Computed values

With GGA-PBEsol, we obtain for UCo2Ge2 (I4/mmm) (+1.6% biaxial strain in the (001) plane) a unit cell dimension a of 4.029 Å, a unit cell dimension c of 9.435 Å, a mass density of 10.87 g cm⁻³, an avg. NN distance rNN of 2.470 Å, a smallest first-neighbour distance of germanium of 2.312 Å and a maximum first-shell bond length around germanium of 2.449 Å. When unstrained UCo2Ge2 (LT, ThCr2Si2 type, I4/mmm) is measured, a = 4.01, c = 9.878 Å. Calculations on PtRu2W (Amm2, orthorhombic) (-2% (001) biaxial strain) with r²SCAN yield a unit cell dimension a of 3.765 Å, a unit-cell edge length b of 7.631 Å, a unit cell dimension c of 7.964 Å, a mass density of 16.87 g cm⁻³, an avg. NN distance rNN of 2.626 Å and a smallest first-neighbour distance of tungsten of 2.575 Å.